{"formula": "PtCo3SnS2", "sg": "R-3m", "case": "-1.6% uniaxial strain along [0001]", "xc": "PET-OMat-S (machine-learned potential)", "strain-induced change in total energy [meV/atom]": 1.894, "axial stress under uniaxial loading (tensile positive) [GPa]": -2.509}
{"formula": "GeBi₂Te₄", "sg": "R3m, #160", "case": "-1.5% biaxial strain in the (0001) plane", "xc": "r2SCAN+rVV10", "strain-induced change in total energy [meV/atom]": 3.429, "mean biaxial stress (tension positive) [GPa]": -1.137}
{"formula": "B20 cobalt monosilicide", "case": "-3% biaxial strain in the (001) plane, other dimensions held", "xc": "GFN1-xTB (tight binding)", "strain-induced change in total energy [meV/atom]": 33.21, "mean biaxial stress (tension positive) [GPa]": -16.95}
{"formula": "VMgNaO₄", "sg": "Cmcm, #63", "case": "+1% uniaxial strain along [001]", "xc": "PET-OMAD-S (machine-learned potential)", "strain-induced change in total energy [meV/atom]": 0.533, "axial stress under uniaxial loading (tensile positive) [GPa]": 1.389}
{"formula": "Ga₅As₃Sb₂", "sg": "Cm, #8", "case": "-3.6% biaxial strain in the (001) plane", "xc": "GGA-PBEsol", "strain-induced change in total energy [meV/atom]": 25.35, "mean biaxial stress (tension positive) [GPa]": -4.594}
{"formula": "Si₂O₃H₂", "sg": "R-3, #148", "case": "-1.2% uniaxial strain along [0001]", "xc": "rev-vdW-DF2", "strain-induced change in total energy [meV/atom]": 0.125, "axial stress under uniaxial loading (tensile positive) [GPa]": -0.129}
{"formula": "HgCdTe₂", "sg": "P-4m2, #115", "case": "-1% biaxial strain in the (100) plane", "xc": "GGA-PBEsol", "strain-induced change in total energy [meV/atom]": 1.414, "mean biaxial stress (tension positive) [GPa]": -0.638}
{"formula": "WHfO₅", "sg": "Pm, #6", "case": "-2% biaxial strain in the (001) plane", "xc": "GGA-PBE", "strain-induced change in total energy [meV/atom]": 10.73, "mean biaxial stress (tension positive) [GPa]": -6.283}
{"formula": "enargite (Cu₃AsS₄)", "case": "+0.5% biaxial strain in the (001) plane", "xc": "GGA-PBE", "strain-induced change in total energy [meV/atom]": 0.234, "mean biaxial stress (tension positive) [GPa]": 0.610}
{"formula": "ZnP4", "sg": "P41212", "case": "+2.4% uniaxial strain along [100], other dimensions held", "xc": "MACE-MPA-0 (machine-learned potential)", "strain-induced change in total energy [meV/atom]": 0.177, "axial stress under uniaxial loading (tensile positive) [GPa]": 1.611}
{"formula": "SnGeSe₂", "case": "2D sheet, +0.8% uniaxial strain in its plane, at right angles to a shortest lattice vector", "xc": "GGA-PBEsol", "strain-induced change in total energy [meV/atom]": 0.128, "in-plane uniaxial stress (+ tensile, − compressive) [N/m]": 0.157}
{"formula": "InGa3PAs3", "sg": "Pm", "case": "-2.25% uniaxial strain along [010]", "xc": "MACE-MPA-0+D3(BJ) (machine-learned potential)", "strain-induced change in total energy [meV/atom]": 3.254, "axial stress under uniaxial loading (tensile positive) [GPa]": -1.981}
{"formula": "Cd₂STe", "sg": "P3m1, #156", "case": "+4.5% biaxial strain in the (0001) plane, other dimensions held", "xc": "MACE-MPA-0 (machine-learned potential)", "strain-induced change in total energy [meV/atom]": 31.45, "mean biaxial stress (tension positive) [GPa]": 3.203}
{"formula": "TiSnPb₂O₆", "sg": "Amm2, #38", "case": "-1% biaxial strain in the (001) plane", "xc": "PET-OMAD-S (machine-learned potential)", "strain-induced change in total energy [meV/atom]": 1.664, "mean biaxial stress (tension positive) [GPa]": -1.807}
{"formula": "rock-salt TiN", "sg": "Fm-3m", "case": "+1.5% uniaxial strain along [111]", "xc": "PET-MAD-S 1.6 (machine-learned potential)", "strain-induced change in total energy [meV/atom]": 1.993, "axial stress under uniaxial loading (tensile positive) [GPa]": 4.560}
{"formula": "titania(B)", "sg": "C2/m, #12", "case": "-1.5% biaxial strain in the (001) plane", "xc": "Buckingham (force field)", "strain-induced change in total energy [meV/atom]": 6.734, "mean biaxial stress (tension positive) [GPa]": -6.206}